B3LYP-D4/C-PCM predicts that the transition state in the aqueous cleavage of the Al-N bond of Al(OH)2(H2O)-NHAl(OH)2(H2O) (a cluster model of AlN) by HCl (3 further explicit waters, etchant at 1 mol/L, its parts already together, direct path with no adduct; at this point: Al-Cl forms and Al-N breaks) has an Al-N bond distance (bond to the leaving group) of 3.108 Å, a magnitude of the imaginary wavenumber of 102 cm^-1, an aluminum–chlorine separation along the forming bond of 2.233 Å and an angle between the forming bond and the leaving-group bond of 176 degrees.

ωB97X-D3(BJ) gives the reactant complex of the gas-phase ligand exchange Nb((CH3)3CN)(N(CH3)2)3 + Al(CH3)2Cl → Nb((CH3)3CN)(N(CH3)2)2Cl + Al(N(CH3)2)(CH3)2 (singlet) an Al–N separation for the bond created by the reaction of 1.94 Å and a Mayer bond order (MBO) of the Al–N bond created during the reaction of 0.57.

B3LYP-D4/C-PCM gives the intermediate in the aqueous cleavage of the Al-N bond of AlCl2(H2O)-NH2 (a cluster model of AlN) by HCl (3 further explicit waters, etchant at 1 mol/L, its parts already together, a path on which the metal first binds the new group; at this point: with the bond whole and a new group other than water on the metal) an Al-N bond distance (bond to the leaving group) of 2.007 Å.

ωB97X-D3(BJ) predicts that the gas-phase formation of Al(NH<sub>2</sub>)<sub>3</sub> and C<sub>2</sub>H<sub>6</sub> from Al(C<sub>2</sub>H<sub>5</sub>)(NH<sub>2</sub>)<sub>2</sub> and NH<sub>3</sub> by protonolysis has a r_Al–N (new bond in product 1) of 1.77 Å, a Mayer bond order of the new Al-N bond in the first product of 1.17, a Hirshfeld stockholder charge on the first product's aluminum atom of 0.60 e, a newly formed H–C bond distance in product 2 of 1.10 Å and a Mayer bond order (MBO) of the newly formed H–C bond in the second product of 0.98.